compound & case & method & E$_{ZPE}$ [eV] \\
\hline
gaseous GeMe(OH)3 & name: trihydroxy(methyl)germane & ωB97X-D3(BJ) & 2.131 \\